First-principles data

α-quartz SiO2(0001) with a geminal silanol density of 9.7 nm⁻², O atom (bonded to C and Al; accepting an H bond from O) of intact adsorbed AlMe2(OiPr), adsorption density 0.70 nm⁻² / HSE06 ΔSCF on r2SCAN+rVV10 geometries (remark: not checked against measurements) / O 1s CLS vs. the central O of C–O–Al in gaseous Me2AlOiPr -0.24 eV
monoclinic InGaZnO4 (P2/m), zinc antisite on the indium site, Ga and Zn ordered in rows, charge +1, spin 1, on the In site with 6 O at a mean 2.19 Å, about Cs symmetry, nucleus: Ga with 5 O at 1.87 to 2.16 Å, 3.92 Å from the atom with the most spin / PBEsol on HSE06 geometries / ⁶⁹Ga quadrupole coupling constant -6.61 MHz / N↑ − N↓ in the atom's Voronoi cell -0.001 electrons
monoclinic Ga2O3 (β phase, C2/m) with a substitutional Ta density of 9.5×10²⁰/cm³ (2.5% of the Ga lattice sites), periodic supercell, dopant charge state q = 0, site next to 6 O, undoped r2SCAN cell parameters, SOC not included / TASK on r2SCAN geometries (remark: not checked against measurements; one dopant per cell can't show mixed charge states) / free-electron count per dopant 1
gaseous TiOF2, name: difluorooxotitanium / B2GP-PLYP-D3(BJ)//ωB97X-D3(BJ) (remark: not checked against measurements) / IE_v 12.79 eV / adiabatic IE 11.82 eV / EA (vertical) 1.39 eV / electron affinity E(optimized neutral) − E(optimized anion) 1.69 eV / anion VDE 1.88 eV
the gas-phase reaction AlMe2Cl(NCMe) → AlMe2Cl + MeCN, NCMe: acetonitrile / a collision-limit estimate on ωB97M(2)//PBE0-D3(BJ) (remark: not checked against measurements) / log₁₀ of the upper-bound high-pressure-limit rate coefficient in s⁻¹ at 200 °C 8.6 / log₁₀ of the upper-bound high-pressure-limit rate coefficient in s⁻¹ at 300 °C 10.1 / log₁₀ of the upper-bound high-pressure-limit rate coefficient in s⁻¹ at 400 °C 11.2
rhombohedral Mg3Hg (R32), cell and coordinates from the r²SCAN meta-GGA / HSE06 + Boltzmann transport with a constant mean free path (remark: the same calculation in r2SCAN missed its lab check; the mean Hall coefficient's sign depends on the scattering that is assumed) / normal Hall coefficient at 295 K (low field along a, negative for n-type conduction) -0.901 ×10⁻¹⁰ m³/C / low-field ordinary Hall coeff. (295 K, B ∥ c, n-type negative) -1.43 ×10⁻¹⁰ m³/C / orientationally averaged weak-field ordinary Hall coefficient at 295 K -1.08 ×10⁻¹⁰ m³/C
CH3NH2 adsorbed on Si-terminated Mo3Si(110) / RPBE//rev-vdW-DF2 (remark: the same calculation in rev-vdW-DF2 missed its lab check) / adsorbate binding energy (negative = attractive) -0.62 eV / ΔE_form with CH4, NH3 and H2 gases as the energy reference 0.54 eV
the reaction MoOBr2* → MoOBr* + Br* on Si-terminated hexagonal MoSi2(10-11) / rev-vdW-DF2 (remark: this method missed its lab check) / activation barrier relative to the adsorbed reactant 0.67 eV
anatase polymorph of TiO2, (100) film at -3% biaxial strain, space group Imma, the ideal anatase cell's axes / GGA-PBEsol (remark: the same calculation in r2SCAN+rVV10 missed its lab check; its symmetry isn't settled; r2SCAN+rVV10 missed a lab check of how strain shifts anatase's soft mode) / frequency of the soft mode polarized along a 145 cm⁻¹ / soft-mode frequency along the b axis 286 cm⁻¹ / frequency of the soft mode polarized along c 365 cm⁻¹ / soft-mode fraction of the ionic dielectric constant along a 0.93 / relative contribution of the soft mode to the lattice dielectric constant along b 0.58 / fractional soft-mode contribution to ε_ion along c 0.98
gaseous SiMeF, name: fluoro(methyl)silicon / ωB97X-D3(BJ) / net Hirshfeld charge on the Si atom 0.31 e / Hirshfeld charge of the methyl ligand -0.10 e / net Hirshfeld charge on the F atom -0.21 e
gas-phase dissociation AlMe(NH2) → Al(NH2) + CH3 / r2SCAN-D4//ωB97X-D3(BJ) (remark: not checked against measurements) / bond cleavage energy at 0 K 1.78 eV
aqueous cleavage of the Ti-N bond of Ti(NH2)3-NHTi(NH2)3 (a cluster model of a nitrogen-rich nitride of Ti) by HF with H3O⁺, 3 additional explicit water molecules, 1 M preassociated etchant, incoming ligand binds to the metal first / ωB97M-V/SMD//B3LYP-D4 (remark: this method missed its lab check; the vibrations don't confirm a saddle; a lower path may exist; the metal has fewer neighbors than in many solids, so may react far more easily than its film; the metal may hold too few waters; ωB97M-V's barriers on metals are below measured ones; forms with a further bridge, which can be much lower, were left out) / in vacuo electronic energy contribution to the free energy of activation at 25 °C 62.5 kJ mol⁻¹ / implicit solvation contribution to the free energy barrier at 25 °C 72.1 kJ mol⁻¹ / ΔZPVE term in ΔG‡ (25 °C) -12.3 kJ mol⁻¹ / thermal enthalpy term ΔH‡_therm of the Gibbs energy of activation at 25 °C -0.8 kJ mol⁻¹ / activation entropy term −TΔS‡ at 25 °C 3.3 kJ mol⁻¹
a-InGaO (In:Ga = 3:1), O atom (of those within 4 Å) whose 1s level changes most at an O vacancy (charge +2) / r2SCAN ΔSCF (remark: not checked against measurements; a learned potential made the glass; without the cell's charged background, about 0.2 eV higher per unit of positive charge; some sites include a lasting rearrangement of the glass) / O 1s core-level shift (CLS) averaged over 16 sites and referenced to the mean O binding energy in the defect-free film 0.39 eV / O 1s core-level shift (CLS) from the mean O 1s BE of the defect-free film, minimum across 16 sites -0.10 eV / maximum ΔEB(O 1s) over 16 sites, referenced to the mean for O in the defect-free film 1.10 eV / average O 1s BE shift for the 5 sites with 2 In and 1 Ga nearest neighbors (vs. the O mean in the defect-free film) 0.32 eV / average O 1s BE shift for the 4 sites with 3 In and 1 Ga nearest neighbors (vs. the O mean in the defect-free film) 0.27 eV / mean O 1s core-level binding-energy shift over the 4 sites bonded to 4 In (relative to the O mean in the defect-free film) 0.32 eV
β-Si3N4 (P63/m), carbon incorporated on the nitrogen sublattice paired with the oxygen interstitial, charge 0, Cs symmetry, atom: the defect's C, with 1 O and 3 Si as neighbours / HSE06 at r2SCAN's lattice / Einstein frequency along the stiffest axis (all other atoms fixed) 885 cm⁻¹
orthorhombic TiSi (Pnma), freestanding [010]-oriented nanowire, 0.56 nm in diameter,, 6 atoms per unit cell, composition Ti3Si3 / r²SCAN (remark: magnetic here, unlike the bulk, perhaps spuriously) / mean change in bond length after relaxation, relative to the as-cut structure -0.7 % / maximum wire width measured from nucleus to nucleus 4.2 Å
interstitial S inside the layer in free-standing monolayer 2H-WS2 / r2SCAN+rVV10 (remark: the same atoms are lower as another defect; such values missed their lab check) / (2+/+) defect level above the top of the valence band -0.47 eV / (2+/+) defect level below the bottom of the conduction band 2.44 eV / vacuum-referenced (+2/+1) charge transition level -6.42 eV / (+/0) defect level above the top of the valence band 0.36 eV / (+/0) defect level below the bottom of the conduction band 1.61 eV / vacuum-referenced (+1/0) charge transition level -5.59 eV
gas-phase TiCl3(NC4H8) fragmentation yielding TiCl3 and NC4H8, ligand: pyrrolidino / PBE0-D3(BJ)//ωB97X-D3(BJ) (remark: not checked against measurements) / bond cleavage energy at 0 K 2.99 eV
a 5-atom Mo cluster on a free monolayer of MoS2, with one top S in 16 missing, lowest flat-lying form / r2SCAN+rVV10 (remark: the flat form isn't level) / shortest Mo-Mo distance in the cluster 2.14 Å / shortest distance to a surface S atom 2.46 Å / Bader charge transfer from the cluster to the support (positive when the cluster loses electrons) 1.66 e / μ_spin(cluster), Hirshfeld 0.0 μ_B / cluster/support interaction energy with the isolated cluster kept at its adsorbed geometry (positive for attraction) 8.00 eV
3C-SiC, bismuth incorporated on the silicon sublattice, charge state +1, free-carrier scattering neglected / PBEsol (partly with r2SCAN force constants) + T-matrix and Boltzmann transport (remark: the same calculation in r2SCAN missed its lab check on dopants that give free carriers; the defect's scattering is probably a little low; rough, as it's largely extrapolated to long waves; from a small supercell, whose images affect the defect strongly) / lattice part of the thermal conductivity at room temperature with 1 × 10²¹ defects per cm³ 42.1 W/(m K)
initially bare Cu(111), after adsorbing 9.1 N per nm², 0.66 nm² cell / r2SCAN+rVV10 (remark: a rebuilt layer, which a real surface needn't reach; from a provisional projection) / mean ICOHP per N–Cu bond for added N coordinated to 5 Cu and lying more than 0.6 Å below at least one of them -2.88 eV / average ICOBI(N–Cu) (added N bound to 5 Cu, one or more of which sit over 0.6 Å above it) 0.39
Si, silver substitutional / r²SCAN (remark: the spin is unsure) / no. of unpaired electrons for defect charge +1 0.0 / no. of unpaired electrons for defect charge 0 1 / m_loc(Ag), q = 0, PAW-sphere projection 0.12 μ_B
clean W(110) surface, tetrakis(dimethylamido)hafnium adsorbed on a full inhibitor layer of N,N-dimethylaniline (bound by PhNMe2 → C8H10N* + ½ H2; 2.0 per nm²), surface cell area 1.48 nm² / transition-state theory on r2SCAN+rVV10 (remark: not checked against measurements; with estimated vibrations) / Arrhenius desorption activation energy of the intact molecule at 250 °C 0.80 eV / log10 of the pre-exponential for desorption of the adsorbed molecule without reaction, in s⁻¹, at 250 °C 19.1 / lg(k_des/s⁻¹), molecular desorption, T = 150 °C 9.5 / lg(k_des/s⁻¹), molecular desorption, T = 250 °C 11.4 / lg(k_des/s⁻¹), molecular desorption, T = 350 °C 12.6
ZnO, yttrium incorporated on the zinc sublattice / DD-RSH-CAM / minimum Y–O interatomic distance in charge state +1 2.10 Å / Δr(Y) from the lattice site, q = +1 0.05 Å
clean Ru(0001) surface, reaction C4H9S* + H2 → BuSH + H* at a full inhibitor layer of butanethiol (bound by BuSH → C4H9S* + ½ H2; 5.7 per nm²), surface cell area 1.57 nm² / RPBE//r2SCAN+rVV10 (remark: r2SCAN+rVV10 missed its lab check on layers' densities and losses; a higher saddle may lie on the way; a lower path may exist; the saddle may be that of another motion) / TS energy relative to separated reactants 1.06 eV / highest barrier measured from an on-path minimum 1.21 eV